Computed values

YSc2In2N5 (Imm2), +2% biaxial strain in the (001) plane, other dimensions held
functional: DFT-LDA
remark: without LO-TO splitting
highest zone-center phonon: 583 cm⁻¹

hexagonal WC (P-6m2)
functional: LDA (VWN)
density of states within about 0.2 eV of the Fermi level: 0.151 states/eV per atom
mean Fermi velocity: 5.331 10⁵ m/s

Co2ZrSi2 (I4/mmm, #139), [100]–[001] shear strain: +0.75%
functional: DFT (PBEsol)
mean distance to the nearest neighbour: 2.346 Å
shortest distance from Si to its first shell of neighbours: 2.217 Å
longest distance from Si to its first shell of neighbours: 2.343 Å

InAlN2 (P3m1, #156), at the lattice parameters of ScAlN2
functional: PBE0
calculated smallest direct gap: 2.609 eV
experiment: Al0.5In0.5N (alloy, wurtzite, P63mc): optical gap = 2.56 eV (film, sputtered on sapphire, degenerate n-type 10^20-10^21 cm-3, Burstein-Moss shifted)